DFT results

Formula  Symmetry  Theory  Result
BaScIn2  P4/mmm  r2SCAN  ħω_p (intraband, unscreened) 4.07 eV; lowest principal unscreened plasma frequency 3.04 eV; lowest plasmon excitation energy 10.62 eV; localised surface plasmon Q factor (−ε1/ε2) for 633 nm light 0.25; solar energy absorption of an opaque layer 45 %; visible light transmittance of a 10 nm film 27 %
BaO4Pt2  I41/a  r2SCAN  ħω_p (intraband, unscreened) 1.87 eV; lowest principal unscreened plasma frequency 1.75 eV; lowest plasmon excitation energy 1.82 eV; width of the transparent region above the plasmon frequency 1.33 eV; solar energy absorption of an opaque layer 61 %; visible light transmittance of a 10 nm film 93 %
AgAs3Pt4Sr2  P-4m2  r2SCAN  ħω_p (intraband, unscreened) 4.26 eV; lowest principal unscreened plasma frequency 3.67 eV; lowest plasmon excitation energy 13.45 eV; solar energy absorption of an opaque layer 49 %; visible light transmittance of a 10 nm film 32 %; width of the hyperbolic region 0.00 eV
Zr4SbAsP2  P-6m2  r2SCAN  ħω_p (intraband, unscreened) 2.54 eV; lowest principal unscreened plasma frequency 1.85 eV; lowest plasmon excitation energy 18.26 eV; solar energy absorption of an opaque layer 47 %; visible light transmittance of a 10 nm film 26 %; width of the hyperbolic region 0.00 eV
CuIrMgTi  F-43m  r2SCAN  ħω_p (intraband, unscreened) 4.53 eV; lowest plasmon excitation energy 14.20 eV; solar energy absorption of an opaque layer 45 %; visible light transmittance of a 10 nm film 25 %; absorptive part ε2 of the interband dielectric function averaged from 800 to 2500 nm 30
O12ScSr4Ti3  Im-3m  r2SCAN  ħω_p (intraband, unscreened) 1.64 eV; lowest plasmon excitation energy 0.84 eV; width of the transparent region above the plasmon frequency 2.51 eV; solar energy absorption of an opaque layer 84 %; visible light transmittance of a 10 nm film 95 %; absorptive part ε2 of the interband dielectric function averaged from 800 to 2500 nm 0.32
Bi4In15Sb  P4/mmm  r2SCAN+rVV10  ħω_p (intraband, unscreened) 7.33 eV; lowest principal unscreened plasma frequency 6.48 eV; lowest plasmon excitation energy 11.30 eV; localised surface plasmon Q factor (−ε1/ε2) for 633 nm light 1.5; solar energy absorption of an opaque layer 16 %; visible light transmittance of a 10 nm film 15 %
Ba2InO6Pd  Fm-3m  r2SCAN  ħω_p (intraband, unscreened) 1.33 eV; lowest plasmon excitation energy 23.60 eV; solar energy absorption of an opaque layer 75 %; visible light transmittance of a 10 nm film 55 %; absorptive part ε2 of the interband dielectric function averaged from 800 to 2500 nm 1.9
O2RhSr  Cmcm  r2SCAN  ħω_p (intraband, unscreened) 3.07 eV; lowest principal unscreened plasma frequency 0.45 eV; lowest plasmon excitation energy 2.42 eV; width of the transparent region above the plasmon frequency 0.42 eV; solar energy absorption of an opaque layer 69 %; visible light transmittance of a 10 nm film 89 %
As4CoPd  P2/m  r2SCAN  ħω_p (intraband, unscreened) 3.30 eV; lowest principal unscreened plasma frequency 2.35 eV; lowest plasmon excitation energy 20.51 eV; solar energy absorption of an opaque layer 47 %; visible light transmittance of a 10 nm film 14 %; width of the hyperbolic region 0.00 eV
La3Pd4Ge2Si2  Immm  r2SCAN  ħω_p (intraband, unscreened) 3.39 eV; lowest principal unscreened plasma frequency 2.71 eV; lowest plasmon excitation energy 13.22 eV; localised surface plasmon Q factor (−ε1/ε2) for 633 nm light 0.04; solar energy absorption of an opaque layer 47 %; visible light transmittance of a 10 nm film 44 %
Ac2RhBr  R-3m  r2SCAN+rVV10  ħω_p (intraband, unscreened) 2.05 eV; lowest principal unscreened plasma frequency 0.69 eV; lowest plasmon excitation energy 4.87 eV; width of the transparent region above the plasmon frequency 0.00 eV; solar energy absorption of an opaque layer 56 %; visible light transmittance of a 10 nm film 48 %
MgRhSi  Pnma  r2SCAN  ħω_p (intraband, unscreened) 4.41 eV; lowest principal unscreened plasma frequency 3.59 eV; lowest plasmon excitation energy 18.36 eV; localised surface plasmon Q factor (−ε1/ε2) for 633 nm light 0.27; solar energy absorption of an opaque layer 44 %; visible light transmittance of a 10 nm film 31 %
RhSn8Y4  Pmm2  r2SCAN  ħω_p (intraband, unscreened) 3.60 eV; lowest principal unscreened plasma frequency 2.32 eV; lowest plasmon excitation energy 13.77 eV; localised surface plasmon Q factor (−ε1/ε2) for 633 nm light 0.00; solar energy absorption of an opaque layer 41 %; visible light transmittance of a 10 nm film 24 %
AgAu2GaTe4  I-42m  r2SCAN+rVV10  ħω_p (intraband, unscreened) 3.53 eV; lowest principal unscreened plasma frequency 3.30 eV; lowest plasmon excitation energy 1.80 eV; width of the transparent region above the plasmon frequency 0.00 eV; solar energy absorption of an opaque layer 57 %; visible light transmittance of a 10 nm film 70 %
LaPd8Bi2  Immm  r2SCAN  ħω_p (intraband, unscreened) 3.25 eV; lowest principal unscreened plasma frequency 2.30 eV; lowest plasmon excitation energy 10.70 eV; localised surface plasmon Q factor (−ε1/ε2) for 633 nm light 0.39; solar energy absorption of an opaque layer 39 %; visible light transmittance of a 10 nm film 28 %
HfPd5  C2/m  r2SCAN  ħω_p (intraband, unscreened) 4.33 eV; lowest principal unscreened plasma frequency 3.63 eV; lowest plasmon excitation energy 9.00 eV; solar energy absorption of an opaque layer 41 %; visible light transmittance of a 10 nm film 19 %; width of the hyperbolic region 0.00 eV
Ag7Ca3Zn4  C2/m  r2SCAN  ħω_p (intraband, unscreened) 4.89 eV; lowest principal unscreened plasma frequency 4.16 eV; lowest plasmon excitation energy 4.15 eV; width of the transparent region above the plasmon frequency 0.00 eV; localised surface plasmon Q factor (−ε1/ε2) for 633 nm light 1.7; solar energy absorption of an opaque layer 20 %
AuBi2Ca4  R-3m  r2SCAN+rVV10  ħω_p (intraband, unscreened) 2.52 eV; lowest plasmon excitation energy 10.56 eV; solar energy absorption of an opaque layer 60 %; visible light transmittance of a 10 nm film 35 %; width of the hyperbolic region 0.00 eV; absorptive part ε2 of the interband dielectric function averaged from 800 to 2500 nm 10
Bi2SnTi6  P-62m  r2SCAN  ħω_p (intraband, unscreened) 1.36 eV; lowest principal unscreened plasma frequency 1.27 eV; lowest plasmon excitation energy 16.54 eV; solar energy absorption of an opaque layer 45 %; visible light transmittance of a 10 nm film 31 %; width of the hyperbolic region 0.00 eV
AuBi8Ni3  R-3  r2SCAN  ħω_p (intraband, unscreened) 3.83 eV; lowest principal unscreened plasma frequency 3.78 eV; lowest plasmon excitation energy 15.35 eV; localised surface plasmon Q factor (−ε1/ε2) for 633 nm light 0.43; solar energy absorption of an opaque layer 29 %; visible light transmittance of a 10 nm film 14 %
As4CaCu6  I4/mmm  r2SCAN  ħω_p (intraband, unscreened) 4.40 eV; lowest principal unscreened plasma frequency 4.01 eV; lowest plasmon excitation energy 15.61 eV; localised surface plasmon Q factor (−ε1/ε2) for 633 nm light 0.03; solar energy absorption of an opaque layer 49 %; visible light transmittance of a 10 nm film 44 %
Ba2Ga4Pd3Zn  P-4m2  r2SCAN  ħω_p (intraband, unscreened) 4.28 eV; lowest principal unscreened plasma frequency 3.00 eV; lowest plasmon excitation energy 11.31 eV; localised surface plasmon Q factor (−ε1/ε2) for 633 nm light 0.64; solar energy absorption of an opaque layer 33 %; visible light transmittance of a 10 nm film 32 %
Au5CuPd  Cmmm  r2SCAN  ħω_p (intraband, unscreened) 6.71 eV; lowest principal unscreened plasma frequency 6.26 eV; localised surface plasmon Q factor (−ε1/ε2) for 633 nm light 0.65; solar energy absorption of an opaque layer 30 %; visible light transmittance of a 10 nm film 34 %; width of the hyperbolic region 0.00 eV